HSE run on rutile zinc(II) fluoride (#136) finished: calculated smallest direct gap = 6.066 eV [experimental value: band gap = 7.0 eV]